Simulation summary

a shorted capacitor of polar (Pca21) Hf0.5Zr0.5O2 (001) between TiN(110) electrodes, 8 cation planes thick, ordered alloy, rock-salt TiN strained to fit the film, abrupt single-domain model, polarization counted from cubic fluorite; RPBE on r2SCAN+rVV10 geometries (remark: not checked against measurements); normal component of the electric field within the film (negative if directed against the polarisation): -7.4 MV/cm
zero-bias junction of FE Hf$_{0.5}$Zr$_{0.5}$O$_2$(001) (Pca2_1) with O-terminated IrO$_2$(100) on both sides, 8 cation planes thick, ordered alloy, rutile IrO2 strained to fit the film, abrupt single-domain model, polarization counted from cubic fluorite, with 1/2 O removed and 1/2 F added for each outermost cation at its top interface, polarized away from the top interface; r2SCAN+rVV10 (remark: not checked against measurements); normal component of the electric field within the film (negative if directed against the polarisation): -7.1 MV/cm
a shorted capacitor of polar (Pca21) Hf0.5Zr0.5O2 (001) between Mo(110) electrodes, 8 cation planes thick, ordered alloy, bcc Mo strained to fit the film, abrupt single-domain model, polarization counted from cubic fluorite, with Al in place of all the outermost cations and 1/2 O removed for each outermost cation at its top interface, polarized toward the top interface; r2SCAN+rVV10 (remark: not checked against measurements); normal component of the electric field within the film (negative if directed against the polarisation): -2.9 MV/cm
ZrO$_2$(001) thin-film capacitor (polar Pca21 phase, LaO-terminated LaNiO$_3$(001) electrodes, short-circuited), 8 cation planes, electrodes of cubic perovskite LaNiO$_3$ strained to the film lattice, abrupt interfaces and one polar domain, P referenced to centrosymmetric cubic fluorite; r2SCAN+rVV10 (remark: not checked against measurements; the electrode is strained by up to 5.7%; an electrode reconstructed); normal component of the electric field within the film (negative if directed against the polarisation): -2.1 MV/cm
a shorted capacitor of polar (Pca21) HfO2 (001) between Mo(110) electrodes, 8 cation planes thick, bcc Mo strained to fit the film, abrupt single-domain model, polarization counted from cubic fluorite, with 1/2 H added for each outermost cation at its top interface, polarized toward the top interface; TASK on r2SCAN+rVV10 geometries (remark: not checked against measurements); normal component of the electric field within the film (negative if directed against the polarisation): 1.9 MV/cm
short-circuited W(110)/HfO$_2$(001)/W(110) capacitor with a polar Pca2_1 film, 8 cation planes thick, bcc W strained to fit the film, abrupt single-domain model, polarization counted from cubic fluorite, with 1/2 O added for each outermost cation at its top interface, polarized away from the top interface; TASK on r2SCAN+rVV10 geometries (remark: not checked against measurements); normal component of the electric field within the film (negative if directed against the polarisation): 1.7 MV/cm
wurtzite Al$_{0.67}$Sc$_{0.33}$N(0001) capacitor with Ru(0001) electrodes under short-circuit boundary conditions, 8 cation planes thick, ordered alloy with zigzag chains of the rarer cation, hcp Ru strained to fit the film, abrupt single-domain model, with 1/3 N removed for each outermost cation at its top interface, polarized away from the top interface; TASK on r2SCAN+rVV10 geometries (remark: not checked against measurements); normal component of the electric field within the film (negative if directed against the polarisation): 2.8 MV/cm
wurtzite AlN(0001) film sandwiched between two Ag(001) electrodes under short-circuit boundary conditions, 8 cation layers, fcc silver pseudomorphic to the film, single ferroelectric domain, abrupt junctions; r2SCAN+rVV10 (remark: not checked against measurements; the electrode is strained by up to 7.0%; an electrode reconstructed); normal component of the electric field within the film (negative if directed against the polarisation): -8.7 MV/cm
wurtzite AlN(0001) film sandwiched between two Pt(111) electrodes under short-circuit boundary conditions, 8 cation planes thick, fcc Pt strained to fit the film, single domain, with 1/3 O added for each outermost cation at its top interface, polarized toward the top interface; RPBE on r2SCAN+rVV10 geometries (remark: not checked against measurements; an electrode reconstructed; an interface reacted); normal component of the electric field within the film (negative if directed against the polarisation): -6.9 MV/cm
short-circuited Ru(0001)/ZrO$_2$(111)/Ru(0001) capacitor with a polar Pca2_1 film, 6 cation planes thick, hcp Ru strained to fit the film, abrupt single-domain model, polarization counted from cubic fluorite, with 1/2 H added for each outermost cation at its top interface, polarized toward the top interface; r2SCAN+rVV10 (remark: not checked against measurements); normal component of the electric field within the film (negative if directed against the polarisation): 0.7 MV/cm
a shorted capacitor of polar (Pca21) Hf0.5Zr0.5O2 (001) between O-ended RuO2(100) electrodes, 8 cation planes thick, ordered alloy, rutile RuO2 strained to fit the film, abrupt single-domain model, polarization counted from cubic fluorite, with 1/2 O removed and 1/2 N added for each outermost cation at its top interface, polarized toward the top interface; LDA on r2SCAN+rVV10 geometries (remark: not checked against measurements; an electrode reconstructed; the film became distorted at an interface); normal component of the electric field within the film (negative if directed against the polarisation): -9.4 MV/cm
a shorted capacitor of polar (Pca21) Hf0.5Zr0.5O2 (001) between TaN(110) electrodes, 8 cation planes thick, ordered alloy, rock-salt TaN strained to fit the film, abrupt single-domain model, polarization counted from cubic fluorite; LDA on r2SCAN+rVV10 geometries (remark: not checked against measurements); normal component of the electric field within the film (negative if directed against the polarisation): -4.2 MV/cm
wurtzite Al$_{0.67}$Sc$_{0.33}$N(0001) film sandwiched between two Pt(111) electrodes under short-circuit boundary conditions, 8 cation planes thick, ordered alloy with zigzag chains of the rarer cation, fcc Pt strained to fit the film, abrupt single-domain model, with 1 N removed and 1 O added for each outermost cation at its top interface, polarized away from the top interface; PBEsol on r2SCAN+rVV10 geometries (remark: not checked against measurements); normal component of the electric field within the film (negative if directed against the polarisation): 2.0 MV/cm
short-circuited TiN(111)/wz-Al$_{0.67}$Sc$_{0.33}$N(0001)/TiN(111) heterostructure with each electrode terminated by its Ti plane, 8 cation planes thick, ordered alloy with zigzag chains of the rarer cation, rock-salt TiN strained to fit the film, single domain, with Ga in place of all the outermost cations at its top interface, polarized toward the top interface; PBEsol on r2SCAN+rVV10 geometries (remark: not checked against measurements; the electrode is strained by up to 5.6%; an interface reacted); normal component of the electric field within the film (negative if directed against the polarisation): 0.4 MV/cm
wurtzite AlN(0001) film sandwiched between two Cr(001) electrodes under short-circuit boundary conditions, t$_{FE}$ = 8 cation layers, Cr (bcc) strained to the FE, abrupt interfaces, single domain; RPBE on r2SCAN+rVV10 geometries (remark: not checked against measurements; sensitive to spin); normal component of the electric field within the film (negative if directed against the polarisation): 0.2 MV/cm
a shorted capacitor of polar (Pca21) Hf0.5Zr0.5O2 (001) between Ti-ended TiC(111) electrodes, 8 cation planes thick, ordered alloy, rock-salt TiC strained to fit the film, abrupt single-domain model, polarization counted from cubic fluorite; LDA on r2SCAN+rVV10 geometries (remark: not checked against measurements; the film became distorted at an interface); normal component of the electric field within the film (negative if directed against the polarisation): -2.2 MV/cm
short-circuited W(110)/Hf$_{0.5}$Zr$_{0.5}$O$_2$(001)/W(110) capacitor with a polar Pca2_1 film, 8 cation planes thick, ordered alloy, bcc W strained to fit the film, abrupt single-domain model, polarization counted from cubic fluorite, with 1 O removed for each outermost cation at its top interface, polarized away from the top interface; r2SCAN+rVV10 (remark: not checked against measurements); normal component of the electric field within the film (negative if directed against the polarisation): 3.5 MV/cm
short-circuited ZrN(111)/wz-Ga$_{0.67}$Sc$_{0.33}$N(0001)/ZrN(111) heterostructure with each electrode terminated by its Zr plane, film thickness 8 cation layers, ordered zigzag chains of the minor cation, B1-ZrN constrained to the film's in-plane lattice, one domain; RPBE on r2SCAN+rVV10 geometries (remark: not checked against measurements; an interface reacted; carriers spilled into the film in r2SCAN+rVV10, so barriers and fields reflect a pinned band edge, not the interface); normal component of the electric field within the film (negative if directed against the polarisation): 6.9 MV/cm
Al(111)/Al$_{0.67}$Sc$_{0.33}$N(0001)/Mo(110) capacitor, listed top to bottom, with wurtzite Al$_{0.67}$Sc$_{0.33}$N, short-circuited, 8 cation planes thick, ordered alloy with zigzag chains of the rarer cation, bcc Mo and fcc Al strained to fit the film, abrupt single-domain model, polarized away from the top interface; PBEsol on r2SCAN+rVV10 geometries (remark: not checked against measurements; an electrode reconstructed); normal component of the electric field within the film (negative if directed against the polarisation): 2.4 MV/cm
short-circuited RhAl(001)/wz-Zn$_{0.67}$Mg$_{0.33}$O(0001)/RhAl(001) heterostructure with each electrode terminated by its Rh plane, t = 8 cation layers, ordered zigzag chains of minority cations, RhAl (CsCl type) strained to film, monodomain, abrupt interfaces; r2SCAN+rVV10 (remark: not checked against measurements; the electrode is strained by up to 5.8%); normal component of the electric field within the film (negative if directed against the polarisation): 1.2 MV/cm